{"compound": "MgCd4Te5", "space_group": "R3m", "system": "As substituting for Te (site 5 of 5), 1 in 20", "method": "HSE06", "substitution energy [eV]": 2.06}
{"compound": "Ge3O4", "system": "thin (010)-oriented layer, roughly 12 Å in thickness, outermost O sites occupied by Se", "method": "vdW-DF-C09", "remark": "doubtful", "vacuum work function [eV]": 4.89}
{"compound": "GeS4SeSn4", "space_group": "Cm", "system": "Al-for-Sn substitution (site 1 of 4), 1 in every 12 substituted", "method": "PBEsol", "lattice parameter a [Å]": 6.935, "lattice constant b [Å]": 3.926, "lattice parameter c [Å]": 16.88, "⟨d_NN⟩ (dopant site, 6-fold coordination) [Å]": 2.568, "per-atom volume change ΔV/V_0 [%]": -2.209}
{"compound": "AlAs2Na3", "space_group": "Ibam", "system": "Sn-for-As substitution, 1 in every 16 substituted", "method": "r2SCAN+rVV10", "net μ_spin per cell [Bohr magnetons]": 1, "maximum spin magnetic moment on a single atom [Bohr magnetons]": 0.244}
{"compound": "tungsten monoboride", "system": "thin (100)-oriented layer, roughly 10 Å in thickness, outermost W sites occupied by Fe", "method": "PBEsol", "average nearest-neighbor distance ⟨d_NN⟩ [Å]": 2.025, "distance between the outermost atomic planes [Å]": 7.749, "distance from a substituent to the closest unsubstituted atom of the slab [Å]": 2.059}
{"compound": "BrRhTe", "space_group": "R3m", "method": "rVV10", "compression modulus [GPa]": 36}
{"compound": "CsH6KSi", "space_group": "F-43m", "system": "neutral Cs vacancy, relative to the pure elements, supercell of 72 atoms", "method": "MACE-MPA-0 (machine-learned potential)", "formation enthalpy [eV]": 1.51}
{"compound": "Y6FeTe2", "space_group": "P-62m", "system": "Se substituting for Te, 1 in 6", "method": "r2SCAN+rVV10", "DOS near E_F (about ±0.4 eV) [states/eV per atom]": 0.827, "spin polarization around the Fermi energy [%]": 5.91, "net μ_spin per cell [Bohr magnetons]": 4.466, "maximum spin magnetic moment on a single atom [Bohr magnetons]": 2.606}
{"compound": "GaInSeTe", "system": "Pb-for-In substitution in a sheet, 1 in every 9 substituted", "method": "r2SCAN", "substitution energy [eV]": 1.18}
{"compound": "Ge3Sr5", "space_group": "I4/mcm", "method": "r2SCAN+SOC", "DOS near E_F (about ±0.4 eV) [states/eV per atom]": 0.422}
{"compound": "La3NiPd2Sn3 (10-10)", "space_group": "P-62m", "system": "19.7-Å-thick slab", "method": "optPBE-vdW", "remark": "doubtful: it includes the strain energy of another functional's geometry", "surface formation energy [J m-2]": 1.12}
{"compound": "Co", "system": "(0001) film, about 10 Å thick, with Fe for the outermost Co", "method": "LDA", "total magnetic moment per atom [Bohr magnetons per atom]": 1.84}